Calculated properties

| crystal | symmetry | case | method | remark | result |
|---|---|---|---|---|---|
| monoclinic I6Mg2V | C2/m | - | EV93 | - | largest spin moment on one atom 2.638 μB |
| rhombohedral O6ScY3 | R-3 | molybdenum-for-yttrium substitution (MoY), substituted fraction x = 1/12 | DFT (r2SCAN) | - | net spin moment of the cell 3 μB |
| Mo2S2SeTe | - | bromine-for-selenium substitution (BrSe) in a sheet, substituted fraction x = 1/6 | r²SCAN+rVV10 | doubtful | electron affinity 3.87 eV |
| orthorhombic Cd5SSe4(100) slab | Immm | 5.9 Å thick layer | DFT (r2SCAN) | - | surface energy 0.75 J/m² |